Calculations on BaTiGe3O9 (space group P-6c2) with DFT (r2SCAN) (remark: signs depend on the cell's orientation) yield a d22 coefficient of -1.1 pC/N.
With DFT (r2SCAN), we obtain for Y3Ge4 (space group Cmcm) (remark: has imaginary modes; without LO-TO splitting) an ω_max(Γ) of 222 1/cm.
Calculations on WMoTe2Se2 (space group P3m1) (at 300 K) with r²SCAN+rVV10 yield a κL along a in a single 100 nm grain of 15 W/mK, a lattice thermal conductivity along the b axis within a single 100 nm grain of 15 W/mK and a lattice thermal conductivity κL of an individual 100 nm crystallite along the c axis of 0.41 W/mK.
Calculations on electrons in rock-salt MgSe (space group Fm-3m) with r²SCAN+SOC yield a Seebeck coefficient α for a doping density of 1e+18/cm³ at 600 K of -529 μV K⁻¹, a Seebeck coefficient α for a doping density of 1e+19/cm³ at 600 K of -333 μV K⁻¹, a Seebeck coefficient α for a doping density of 1e+20/cm³ at 600 K of -152 μV K⁻¹ and a Seebeck coefficient α for a doping density of 1e+21/cm³ at 600 K of -43 μV K⁻¹.
Calculations on electron carriers in HgBeS2 (space group Pna2_1) with r²SCAN+SOC yield a (S²σ/τ)_max at T = 300 K of 2.0 ×10¹⁰ W/(m K² s), a (S²σ/τ)_max at T = 600 K of 5.5 ×10¹⁰ W/(m K² s) and a (S²σ/τ)_max at T = 900 K of 9.7 ×10¹⁰ W/(m K² s).
Calculations on Ni3N (space group P6322) with DFT (r2SCAN) yield an a-axis plasma energy of 2.6 eV and an ωp (E ∥ c) of 3.8 eV.
Calculations on MnGa2MoO6 (space group C2/c) with r²SCAN+U (remark: without LO-TO splitting) yield an ω_max(Γ) of 758 1/cm.
Calculations on MnScInS4 (space group Imma) with DFT (r2SCAN) yield a mean onsite force constant of the manganese atoms of 67 N/m, a mean onsite force constant of the scandium atoms of 126 N/m, a mean onsite force constant of the indium atoms of 145 N/m and a mean onsite force constant of the sulfur atoms of 116 N/m.
With DFT (r2SCAN), we obtain for sodium yttrium pyrophosphate (space group P2_1) a largest effective transverse piezoelectric coefficient of a clamped film of 0.41 C/m2 and a maximum harvesting FOM (e31,f)²/(ε_0ε_r) of 2.5 GPa.
Calculations on electron carriers in YAgTe2 (space group P-42_1m) with HSE06+SOC yield a Seebeck coefficient α for a doping density of 1e+18/cm³ at 300 K of -467 μV K⁻¹, a Seebeck coefficient α for a doping density of 1e+19/cm³ at 300 K of -277 μV K⁻¹, a Seebeck coefficient α for a doping density of 1e+20/cm³ at 300 K of -134 μV K⁻¹ and a Seebeck coefficient α for a doping density of 1e+21/cm³ at 300 K of -53 μV K⁻¹.
Calculations on p-type transport in Ho3AlC (space group Pm-3m) with r²SCAN+SOC (remark: The undoped crystal's own electrons and holes change the coefficient by 10 μV/K or more up to 10²⁰ per cm³ at 300 K, up to 10²¹ at 600 K and up to 10²¹ at 900 K, and the second set's often at heavier doping and lower temperature too. Those values, of which some even have their sign reversed, hang on the overlap, and on giving electrons and holes the same relaxation time. r2SCAN can close a real gap. In the DFT code and without spin-orbit coupling, HSE06 gives these bands no gap) yield a Seebeck coefficient α for a doping density of 1e+18/cm³ at 300 K of -32 μV K⁻¹, a Seebeck coefficient α for a doping density of 1e+19/cm³ at 300 K of -29 μV K⁻¹, a Seebeck coefficient α for a doping density of 1e+20/cm³ at 300 K of -5 μV K⁻¹ and a Seebeck coefficient α for a doping density of 1e+21/cm³ at 300 K of 50 μV K⁻¹.
With DFT (r2SCAN), we obtain for K2CdPb (space group Cmcm) a static dielectric constant of 18.3.